Simulation summary

## surface step Al(N(CH3)2)F2* → AlF2* + N(CH3)2* on ZrAl3(110) (D023 structure, Al-terminated)
rev-vdW-DF2 results
Al-N distance in the transition state (breaking bond): 2.94 Å
magnitude of the transition state's imaginary frequency (rigid slab): 134 cm-1
net Bader charge on the adsorbate in the transition state: -1.39 e
zero-point correction to the forward barrier: -0.04 eV

## AlH(N(CH3)3)* → AlH* + N(CH3)3* on the Al-terminated Ni2Al3(10-11) surface
rev-vdW-DF2 results
Al-N distance in the transition state (breaking bond): 3.19 Å
magnitude of the transition state's imaginary frequency (rigid slab): 35 cm-1
net Bader charge on the adsorbate in the transition state: -0.45 e
zero-point correction to the forward barrier: -0.08 eV